Simulation summary

At the LAK level, Ti5Ga11 (space group P4mm) shows a N(E) within ~0.4 eV of EF of 0.348 states/eV per atom.